| Compound | Space group | System | Theory | Near-Fermi-level density of states (DOS, window half-width ≈ 0.2 eV) [states/eV per atom] |
|---|---|---|---|---|
| Ti₄CuGa₅(110) slab | P4/m, no. 83 | 8.8 Å film | r²SCAN | 0.850 |
| NbW₄Mo₂(010) slab | Fmm2, no. 42 | 8.9 Å film | HISS | 0.551 |
| MgSnP(100) slab | P4/nmm, no. 129 | 17.5 Å film | r²SCAN | 0.198 |
| W2CoPt | I4/mmm | (100) surface, 9.4 Å film | r2SCAN+rVV10 | 0.871 |